compound  case  theory  remark  result
amorphous Si<sub>3</sub>N<sub>4</sub> with surface densities of 4.3 NH<sub>2</sub> and 4.3 NH per nm²  reaction [C6H4N3]* + Mo(CO)6 → [C6H4N3]Mo(CO)5* + CO at a full inhibitor layer of benzotriazole (bound by benzotriazole + NH2* → C6H4N3* + NH3; 3.4 per nm²), less one molecule per cell,, surface cell area 1.16 nm²  r2SCAN+rVV10  not checked against measurements; an unconfirmed saddle; its edge-sharing tetrahedra may be unusually reactive; one patch of a glass that a learned potential made; the slab has a lower form  energy of the transition state with respect to the separated reactants 0.73 eV; transition-state energy relative to the adsorbed state 1.42 eV
pristine Ru(0001)  reaction TiCl4 → TiCl3* + Cl* at a full inhibitor layer of (dimethylamino)trimethylsilane (bound by SiMe3(NMe2) → SiC5H14N* + ½ H2; 1.9 per nm²), less one molecule per cell,, surface cell area 1.57 nm²  r2SCAN+rVV10  not checked against measurements; an unconfirmed saddle  energy of the transition state with respect to the separated reactants -3.15 eV; transition-state energy relative to the adsorbed state 0.54 eV; TS energy on the inhibited surface relative to that on the uninhibited surface, each at its best site 0.18 eV